| formula | symmetry | case | theory | remark | result |
|---|---|---|---|---|---|
| cubic copper | Fm-3m, no. 225 | tensile axis [111], superimposed isotropic tension held at 2 GPa, remaining stresses relaxed, with the hydrostatically expanded crystal as the stress and strain reference | r2SCAN | past the first instability in r2SCAN | deformation enthalpy at 12.5% elongation 95.0 meV per atom; deformation enthalpy at 15% elongation 128.8 meV per atom; deformation enthalpy at 15.6% elongation 137.1 meV per atom; deformation enthalpy at 16.2% elongation 146.1 meV per atom; deformation enthalpy at 17.5% elongation 164.2 meV per atom; deformation enthalpy at 20% elongation 201.3 meV per atom |
| hexagonal tantalum nitride | P-6m2, no. 187 | WC-type phase, hydrostatically compressed to 8 GPa, then stretched along [0001], other stresses kept at their preload values, stress and strain measured from the preloaded state | r2SCAN | past the first instability in r2SCAN | deformation enthalpy at 32.5% elongation 1805.1 meV per atom; deformation enthalpy at 35% elongation 2010.1 meV per atom; deformation enthalpy at 37.5% elongation 2210.3 meV per atom |
| cubic nickel monoaluminide | Pm-3m, no. 221 | uniaxial tension along [111] superimposed on a constant hydrostatic pressure of 4 GPa, other stress components relaxed, stress and strain relative to the hydrostatic state | r2SCAN | past the first instability in r2SCAN | deformation enthalpy at 30% elongation 446.9 meV per atom; deformation enthalpy at 32.5% elongation 490.5 meV per atom |
| cubic gallium arsenide | F-43m, no. 216 | uniaxial tension along [100] superimposed on a constant hydrostatic pressure of 4 GPa, other stress components relaxed, stress and strain relative to the hydrostatic state | r2SCAN | - | deformation enthalpy at 15% elongation 144.7 meV per atom; deformation enthalpy at 17.5% elongation 196.3 meV per atom; deformation enthalpy at 20% elongation 254.3 meV per atom; deformation enthalpy at 22.5% elongation 317.7 meV per atom; deformation enthalpy at 25% elongation 384.7 meV per atom; deformation enthalpy at 27.5% elongation 454.0 meV per atom |
| hexagonal aluminum nitride | P63mc, no. 186 | B4 phase, fixed isotropic pressure 4 GPa, tensile axis [0001], all other stresses relaxed, hydrostatic state as the reference for stress and strain | r2SCAN | - | deformation enthalpy at 1% elongation 1.1 meV per atom; deformation enthalpy at 2.5% elongation 7.2 meV per atom; deformation enthalpy at 5% elongation 29.0 meV per atom; deformation enthalpy at 7.5% elongation 65.4 meV per atom; deformation enthalpy at 10% elongation 115.1 meV per atom; deformation enthalpy at 12.5% elongation 176.1 meV per atom |
| cubic cobalt disilicide | Fm-3m, no. 225 | cubic fluorite, constant equitriaxial tension of 2 GPa plus stretching along [100], other σ components relaxed, Δσ and Δε taken from the equitriaxial state | r2SCAN | run without spin, though a magnetic state lies lower at the highest stress; past the first instability in r2SCAN | deformation enthalpy at 45% elongation 657.5 meV per atom; deformation enthalpy at 47.5% elongation 720.9 meV per atom; deformation enthalpy at 50% elongation 785.1 meV per atom; deformation enthalpy at 52.5% elongation 849.9 meV per atom; deformation enthalpy at 55% elongation 914.8 meV per atom; deformation enthalpy at 57.5% elongation 979.8 meV per atom |
| cubic silicon | Fd-3m, no. 227 | shear plane (111), shear direction [11-2], constant isotropic confining pressure 4 GPa, all other stresses relaxed, stress and strain zeroed after pressurization | r2SCAN | - | enthalpy per atom relative to the unsheared state at a shear strain of 42% 347.3 meV per atom |
| cubic tungsten | Im-3m, no. 229 | uniaxial tension along [111] superimposed on a constant hydrostatic pressure of 8 GPa, other stress components relaxed, stress and strain relative to the hydrostatic state | r2SCAN | - | deformation enthalpy at 15% elongation 300.8 meV per atom; deformation enthalpy at 17.5% elongation 387.1 meV per atom; deformation enthalpy at 20% elongation 479.8 meV per atom; deformation enthalpy at 22.5% elongation 577.5 meV per atom; deformation enthalpy at 25% elongation 678.0 meV per atom; deformation enthalpy at 27.5% elongation 777.7 meV per atom |